Simulation summary

ordered LaAs0.5Sb0.5, thin (110)-oriented layer, ~9 Å thick ({100} of the parent cubic lattice), outermost La replaced by Sc | r²SCAN | WF: 4.60 eV
TiCoSn (Pnma), (010) surface, 8.1 Å film | optPBE-vdW | WF: 4.28 eV
Hf5 In1(10-10) slab (P-62m), 4.7 Å slab | r2SCAN+D3(BJ) | WF: 3.48 eV
Al5 Co1 Ir4(101) slab (P4/mmm), 11.6 Å slab | DFT-LDA (remark: doubtful) | WF: 4.06 eV
Hf1 Se1 Ti2, thin (110)-oriented layer, thickness t ≈ 10 Å (ordered-cell indices) | GGA-PBEsol | WF: 3.38 eV
B2 Ti2 W1(100) slab (P4/mbm), 12.0 Å slab | TM | WF: 3.98 eV
Rb2MnCu2Te4 (C2/m), (001) surface, 9.6 Å film | HSE (remark: doubtful: this k-mesh is coarse for a metal) | WF: 4.38 eV
Fe2CoNi3 (Cmmm), (100) surface, 6.9 Å film | r²SCAN | WF: 4.62 eV
P2 Y1 Zr1(10-10) slab (R-3m), 8.8 Å slab | r2SCAN+D3(BJ) | WF: 3.87 eV
LaPtRhGe2, (100) film, about 8 Å thick (on the ordered crystal's own axes), with Ni for the outermost Pt | optB88-vdW | WF: 3.99 eV
As2 W1(010) slab (C2/m), 4.9 Å slab | r²SCAN | WF: 4.88 eV
C2 F1 Sc4(11-20) slab (R-3m), 4.9 Å slab | GGA-PBEsol | WF: 3.02 eV
TiTaB3 (Cmcm), (001) surface, 7.7 Å film | HSE03 | WF: 4.30 eV
Al2 Ni1 Sr1(11-20) slab (R3m), 6.3 Å slab | r²SCAN | WF: 3.30 eV
Al2 Nb1 Ni1(110) slab (P4/mmm), 8.0 Å slab | HSE | WF: 4.46 eV
Ti2Ta2Zn (Fmmm), (010) surface, 8.7 Å film | SOGGA | WF: 4.39 eV
Mg4IrPdIn2 (P-6m2), (11-20) surface, 11.5 Å film | GGA-PBEsol | WF: 4.23 eV
U2 W1(100) slab (I4/mmm), 6.8 Å slab | HSE12s | WF: 3.51 eV
Al1 Ca1 Pd1 Si2(100) slab (I-4m2), 4.1 Å slab | DFT-LDA | WF: 4.08 eV
C4 Hf3 W1(010) slab (C2/m), 4.8 Å slab | HSE | WF: 3.67 eV
Bi1 Ca2 Pd2, thin (100)-oriented layer, around 8 Å in thickness, indices relative to the ordered structure's axes, outermost Ca exchanged for Sr | GGA-PBEsol | WF: 2.52 eV
Co2 Fe1(001) slab (C2/m), 15.8 Å slab | SOGGA | WF: 4.29 eV
Al1 Cu4 Zn1(010) slab (C2/m), 7.0 Å slab | r²SCAN | WF: 4.40 eV
P1 Se1 Ti1, thin (001)-oriented layer, around 12 Å in thickness, indices relative to the ordered structure's axes, outermost Se exchanged for Te | SOGGA | WF: 4.72 eV